Simulation summary

DFT-r2SCAN gives an O atom (bonded to 1 In and 3 Zn; 3.49 Å from the defect) at interstitial H (charge -1; as a hydroxyl; nearest metals Zn at 2.4 Å, Zn at 2.4 Å, Zn at 2.7 Å, Zn at 2.7 Å and Zn at 3.0 Å) in indium zinc oxide (amorphous, 1 In per 5 Zn) (remark: not checked against measurements; a learned potential made the glass; it may ionize in a larger cell; metals trap two of the electrons, and in HSE06 such forms are almost never as stable as charge +1; includes a lasting rearrangement of the glass; without the cell's charged background, about 0.2 eV higher per unit of positive charge; with the core hole its sign may differ) an initial-state O 1s binding energy relative to the average for oxygen in the defect-free film of -0.22 eV and an initial-state O 1s core-level binding energy shift relative to the same atom in the defect-free structure of -0.01 eV. DFT-r2SCAN gives an O atom (bonded to 1 Ga and 3 Zn; 3.34 Å from the defect) at interstitial H (charge -1; as a hydroxyl; nearest metals Zn at 2.5 Å, Zn at 2.5 Å, Zn at 2.8 Å, Zn at 2.9 Å and Ga at 3.0 Å) in amorphous Ga-Zn oxide (Ga:Zn = 1:5) (remark: not checked against measurements; a learned potential made the glass; metals trap two of the electrons, and in HSE06 such forms are almost never as stable as charge +1; includes a lasting rearrangement of the glass; without the cell's charged background, about 0.2 eV higher per unit of positive charge; with the core hole its sign may differ) an initial-state O 1s binding energy relative to the average for oxygen in the defect-free film of -0.18 eV and an initial-state O 1s core-level binding energy shift relative to the same atom in the defect-free structure of -0.09 eV. DFT-r2SCAN gives an O atom (bonded to 3 In and 1 Zn; 2.63 Å from the defect) at an O vacancy holding two H (charge +2; as one H on metal and a hydroxyl; the missing O was bonded to 3 In and 1 Zn; nearest metals In at 2.1 Å, In at 2.2 Å, Zn at 2.7 Å, In at 2.7 Å and Zn at 2.9 Å) in amorphous mixed oxide of indium, gallium and zinc in the atomic proportions 3:1:1 (remark: not checked against measurements; a learned potential made the glass; without the cell's charged background, about 0.2 eV higher per unit of positive charge; with the core hole its sign may differ) an initial-state O 1s binding energy relative to the average for oxygen in the defect-free film of 0.40 eV and an initial-state O 1s core-level binding energy shift relative to the same atom in the defect-free structure of -0.13 eV. DFT-r2SCAN gives an O atom (bonded to 3 Ga; 3.36 Å from the defect) at interstitial H (charge -1; as a hydroxyl; nearest metals Ga at 2.4 Å, Ga at 2.6 Å, Zn at 2.7 Å, Ga at 3.0 Å and Ga at 3.2 Å) in gallium zinc oxide (amorphous, 5 Ga per 1 Zn) (remark: not checked against measurements; a learned potential made the glass; metals trap two of the electrons; includes a lasting rearrangement of the glass; without the cell's charged background, about 0.2 eV higher per unit of positive charge; with the core hole its sign may differ) an initial-state O 1s binding energy relative to the average for oxygen in the defect-free film of -0.30 eV and an initial-state O 1s core-level binding energy shift relative to the same atom in the defect-free structure of -0.42 eV.